Formula & Space group & System & Theory & Remark & Isotropic ⁷⁷Se hyperfine coupling constant [MHz] & Axial part b of the ⁷⁷Se hyperfine interaction (A∥ = a_iso + 2b) [MHz] \\
\hline
diamond cubic Si & Fd-3m & Se on Si's site next to interstitial H, charge 0, spin 1/2, about C3v symmetry, nucleus: Se with 3 Si at 2.45 Å, part of the defect, 2.45 Å from the atom with the most spin & r2SCAN on HSE06 geometries & the cell is far too small for this state; the isotropic part lacks core polarization; in a test radical the isotropic part was over 25% off the all-electron value & 803 & 19.9 \\
bixbyite In2O3 & Ia-3 & Se on O's site, charge +1, spin 1/2, about C1 symmetry, nucleus: Se with 1 O at 2.36 Å and 4 In at 2.42 to 2.90 Å, part of the defect and with the most spin & PBEsol on HSE06 geometries & this charge is never the stable one; the isotropic part lacks core polarization; in a test radical the isotropic part was over 25% off the all-electron value & 320 & 201 \\